First-principles data

Calculations on the (11-20) surface of Ca2Ni3CuSi2 (P3m1) (9.9 Å film) with HSE06 (remark: doubtful: it includes the strain energy of another functional's geometry) yield a surface energy γ of 1.42 J m⁻².
Calculations on the (110) face of AgRuZrSc (P4mm) (6.7 Å thin film) with HSE06 (remark: doubtful: it includes the strain energy of another functional's geometry) yield a surface energy γ of 1.52 J m⁻².
Calculations on GaBaLiP$_{2}$ (C2/m) with PBEsol yield an electron band mass of 0.36 m₀.
Calculations on Zn2STe (I-42d) with SG4 yield a bulk modulus K of 62 GPa.
Calculations on Li replacing Rh in L12 Rh$_{3}$Ta (sublattice concentration 1/24) with HSE06 yield an energy of substitution of 1.50 eV.
Calculations on Zr replacing In in β-W-type InNb$_{3}$ (sublattice concentration 1/8) with HSE06 (remark: doubtful) yield an energy of substitution of -0.13 eV.
With HSE06, we obtain for In replacing Si in Ge$_{5}$Si (P2$_{1}$) (sublattice concentration 1/4) a calculated widest DOS gap near the Fermi level E$_{F}$ of 0.638 eV and a calculated highest occupied to lowest unoccupied eigenvalue gap of 0.000 eV.
With r2SCAN, we obtain for the (010) face of Zn$_{3}$AgRh$_{2}$ (Cmmm) (19.0 Å thin film) a surface energy γ of 1.76 J m⁻².
Calculations on a (11-20) film of Ba2PdGe (about 9 Å thick (on the ordered crystal's own axes), with Pt for the outermost Pd) with PBEsol yield a density of electronic states g(E) within roughly 0.2 eV on either side of the Fermi level of 0.960 states/eV per atom.
With SevenNet-0 (machine-learned potential), we obtain for Ag$_{6}$PtNi$_{3}$Y$_{6}$ (P-6) a shear sound speed (polycrystalline) of 1.476 km/s and a Debye temperature (elastic) of 180.0 K.
With PBEsol, we obtain for the (110) surface of Ti2V2GaS8 (Imm2) (14.5 Å film) a surface energy γ of 0.40 J m⁻².
With r2SCAN, we obtain for the (10-10) face of PtLa$_{2}$As$_{2}$ (P6$_{3}$/mmc) (15.0 Å thin film) a density of electronic states g(E) within roughly 0.2 eV on either side of the Fermi level of 0.201 states/eV per atom.
Calculations on Sn replacing As (site 2 of 4) in Ga$_{8}$P$_{3}$As$_{4}$Sb (Pm) (sublattice concentration 1/8) with PBEsol+D3(BJ) (remark: doubtful: it includes the strain energy of another functional's geometry) yield an energy of substitution of 1.43 eV.
With PET-MAD-S 1.6+D3(BJ) (machine-learned potential), we obtain for Al$_{2}$Se$_{5}$ (Cc) a Voigt–Reuss–Hill shear modulus of 13.25 GPa, a Young's modulus (Voigt–Reuss–Hill average) of 32.89 GPa, a Γ-point frequency of the computational cell's topmost phonon branch of 461.3 cm⁻¹ and a Voigt-Reuss-Hill Poisson ratio ν$_{VRH}$ of 0.241.
Calculations on the (010) face of Sn$_{2}$STe (Pmc2$_{1}$) (4.6 Å thin film) with HSE06 yield an E$_{vac}$ − E$_{CBM}$ of 3.75 eV.
Calculations on the (11-20) face of AlPt$_{2}$Ba$_{2}$ (R-3m) (8.7 Å thin film) with r2SCAN yield a work function Φ of 2.36 eV.
With r2SCAN, we obtain for Si replacing Ga (site 1 of 3) in a sheet of Ga$_{3}$InSe$_{4}$ (dopant: Si, 8.33%) a thickness between the outermost atoms of 5.064 angstrom, a mean distance between the dopant and its 4 nearest neighbours of 2.433 angstrom and a relative change in area per atom of 0.982 %.
With HSE06, we obtain for the (11-20) face of AuCsF$_{6}$ (R-3) (11.9 Å thin film) a surface energy γ of 0.07 J m⁻².
With PBEsol, we obtain for Ba2AgIn2 (C2/m) a bulk modulus K of 33 GPa.
With LDA, we obtain for Hf6CrSnPb intermetallic (P-6) a density of electronic states g(E) within roughly 0.4 eV on either side of the Fermi level of 0.891 states/eV per atom.
Calculations on the (001) face of Sc$_{3}$Te$_{4}$ (C2/m) (18.8 Å thin film) with r2SCAN yield an average distance from each atom to its closest neighbor of 2.840 angstrom, a film thickness measured between the outermost atomic centers of 18.48 angstrom and a minimum nearest-neighbour distance of 2.660 angstrom.
With HSE06, we obtain for Se replacing P in a sheet of CaPS$_{3}$ (sublattice concentration 1/6) an a-axis length of 6.621 angstrom, a thickness between the outermost atoms of 3.402 angstrom and a relative change in area per atom of 1.868 %.
Calculations on Ru replacing Co in Al$_{3}$CoSc$_{4}$ (P4/mmm) (sublattice concentration 1/4) with r2SCAN yield an a-axis length of 3.297 angstrom, a lattice constant c of 13.58 angstrom, a mean distance between the dopant and its 8 nearest neighbours of 2.774 angstrom and a relative variation of the volume per atom of 0.221 %.
With PET-MAD-S 1.6 (machine-learned potential), we obtain for Ta$_{5}$Se$_{4}$ (I4/m) a Voigt–Reuss–Hill shear modulus of 75.00 GPa, a Young's modulus (Voigt–Reuss–Hill average) of 189.0 GPa, an elastic modulus C$_{11}$ of 209.9 GPa, an elastic modulus C$_{12}$ of 89.67 GPa, an elastic modulus C$_{13}$ of 90.05 GPa and an elastic modulus C$_{33}$ of 223.9 GPa.
With PBEsol, we obtain for Ga replacing Al (site 2 of 2) in Al$_{3}$Fe$_{4}$Ge (P4/mmm) (sublattice concentration 1/12) an a-axis length of 2.845 angstrom, a lattice constant c of 11.34 angstrom, a mean distance between the dopant and its 8 nearest neighbours of 2.470 angstrom and a relative variation of the volume per atom of 0.051 %.
With r2SCAN, we obtain for Ru$_{2}$Sc$_{3}$Mg (P4/mmm) an average volume per atom of 18.9 Å3/atom.
With r2SCAN, we obtain for the (010) surface of Ba6IrO2 (C2/m) (8.7 Å film) a density of electronic states g(E) within roughly 0.2 eV on either side of the Fermi level of 0.594 states/eV per atom.
Calculations on Co substituting for Hf (10-fold site) in Hf3Te2 (I4/mmm) (1 in 15) with r²SCAN+rVV10 yield an a-axis length of 3.672 angstrom, a lattice constant c of 18.14 angstrom, a mean distance between the dopant and its 10 nearest neighbours of 2.992 angstrom and a relative variation of the volume per atom of -1.143 %.
Calculations on Ta4Re3Ir (Pmmm) with r2SCAN yield a density of 18.94 g/cc, an average distance from each atom to its closest neighbor of 2.738 angstrom, an a-axis length of 3.237 angstrom, a unit-cell parameter b of 4.475 angstrom, a lattice constant c of 8.927 angstrom and an average distance between Re and its 8 nearest neighbours of 2.755 angstrom.
Calculations on a neutral P vacancy defect (next to 3 Ag, 1 Cd and 3 La) in CdAgLaP$_{2}$ (P3m1) (45-atom supercell, referenced to the pure elements) with SCAN+rVV10 (remark: doubtful: it includes the strain energy of another functional's geometry) yield a formation energy of 2.87 eV.
Calculations on the (110) face of AgZr$_{2}$Hf (P4/mmm) (4.4 Å thin film) with HSE12s yield a calculated band gap of 0.00 eV.
With r2SCAN, we obtain for a neutral Ca-on-Pd antisite (site 3 of 4) in GaPd$_{7}$Ca$_{2}$P$_{3}$ (I-4m2) (simulation box of 26 atoms) a maximum displacement of a host atom from its unrelaxed position of 0.353 angstrom.